Simulation summary

| formula | system | theory | remark | vertical IE [eV] |
|---|---|---|---|---|
| gaseous BH2Et | name: ethylborane | r²SCAN-D4//ωB97X-D3(BJ) | this method's mean absolute error is over its lab check's limit | 10.92 |